Task: estimate the LDA result for tetragonal Cr2WNbN2(110) surface (P4mm) (slab thickness = 8.5 Å) (remark: doubtful).
Answer: DOS within ~0.2 eV of E_F 0.694 states/eV per atom

Q: What does r2SCAN give for a Cd-on-Ga substitution (Cd_{Ga}) (site 1 of 4) in a sheet of Ga4In2SeS5 (1 out of 12) (remark: doubtful)?
A: The ionization potential is 6.28 eV.

Task: estimate the r2SCAN+rVV10 result for the (100) surface of CaPd2As2 (I4/mmm) (4.3 Å film) (remark: doubtful: it includes the strain energy of another functional's geometry).
Answer: surface energy σ 0.97 J/m²

Task: estimate the PBE result for rutile TiO2 (P4_2/mnm).
Answer: calculated smallest valence-to-conduction band gap at the same k-point 1.792 eV
In experiments on it, the smallest direct gap is 3.2 eV (rutile).